First-principles data

* amorphous In-Ga-Zn-O (In:Ga:Zn = 3:2:1), O atom (bonded to 1 In, 1 Ga and 1 Zn; 3.72 Å from the defect) at an O vacancy (charge +2; the missing O was bonded to 1 Ga and 3 Zn; nearest metals Zn at 2.4 Å, Zn at 2.5 Å, Zn at 2.6 Å, Ga at 2.7 Å and In at 3.1 Å): r2SCAN meta-GGA (remark: such values missed their lab check; a learned potential made the glass) ¹⁷O quadrupolar coupling constant C_Q 4.98 MHz, asymmetry parameter η of the electric field gradient tensor 0.43